Calculated properties

Calculations on a (001)-oriented SnAu₈ surface (I4/mmm) (6.1 Å thick) with DFT (PBEsol) yield an E_vac − EF of 4.89 eV.
Calculations on Cu₃Pt₂Ba (P6/mmm) with DFT (PBEsol) yield a mean density of states in a window of roughly ±0.4 eV centred on EF of 0.421 states/eV per atom, an isotropic shear modulus μ (Hill approximation) of 46.90 GPa, an aggregate Young's modulus Y (VRH) of 124.3 GPa, an elastic modulus C11 of 152.6 GPa, an elastic modulus C12 of 83.16 GPa and an elastic modulus C13 of 96.85 GPa.
Calculations on Au₂Co₃Ru₄ (Fmm2) with DFT (PBEsol) (remark: not the ground state) yield an E_form of 0.26 eV per atom.
With r²SCAN+rVV10, we obtain for Sb substituting for Sn (site 1 of 2) in MoReSn2S8 (P1) (1 in 6) a substitution energy E_sub of 0.62 eV.